First-principles data

Calculations on VWMo6 in Cmmm with r²SCAN yield a number of 3d electrons per vanadium atom in filled states of 3.8, a normalized first moment of the occupied V 3d projected density of states about EF of -1.95 eV, a number of 5d electrons per tungsten atom in filled states of 4.8, a normalized first moment of the occupied W 5d projected density of states about EF of -2.97 eV, a number of 4d electrons per molybdenum atom in filled states of 5.2 and a normalized first moment of the occupied Mo 4d projected density of states about EF of -2.85 eV.

With r2SCAN+rVV10, we obtain for C₂₀H₁₃NO₂ in P2₁ a hole effective mass at 15 degrees from the crystallographic a direction of 3.6 m₀, an effective mass of holes in the b direction of 6.5 m₀ and a hole eff. mass (15° from ab-plane normal) of 19 m₀.

With r²SCAN, we obtain for Ga1 La1 Zn2 in P6₃/mmc a D(EF) of 0.21 per eV per atom.

With HSE, we obtain for C₅H₁₀Br₂O₂ in P2₁/c a calculated Eg^dir of 6.27 eV and a calculated SOC-corrected band gap of 6.18 eV.

With r²SCAN, we obtain for Au1 Ba8 Ni2 in C2/m a C11 of 23.0 GPa, a C12 of 11.7 GPa, a C13 of 7.8 GPa, a C22 of 24.8 GPa, a C23 of 12.3 GPa and a C33 of 17.8 GPa.

With r²SCAN, we obtain for Co1 Fe1 in P4mm an optical dielectric constant (real part, 633 nm) of -2.6 and an imaginary dielectric function ε2(633 nm) of 17.

With r2SCAN+rVV10, we obtain for ordered SnI₀.₅Cl₁.₅ in C2/m a VB1–VB2 splitting of 0.02 eV.

With r²SCAN, we obtain for RbLiNp2S4 in Cmcm a Li–S nearest-neighbor distance of 2.39 Å, a Np–S nearest-neighbor distance of 2.81 Å and a Rb–S nearest-neighbor distance of 3.33 Å.